Simulation summary

r2SCAN+U run on NiSiO3(110) [C2/c] finished: γ_surf = 1.07 J m⁻²
r2SCAN run on LuCuO2 [R-3m], temperature: 300, grain: 20 finished: κ_L along c at 300 K (r2SCAN-BTE) = 22.14 W/(m·K)
r2SCAN+rVV10 run on KZn2Bi2 [I4/mmm] finished: ΔH_f = -0.22 eV atom⁻¹
r2SCAN+rVV10 run on Ca3SnTe4 [Cmcm] finished: cell volume per atom = 32.1 A^3/atom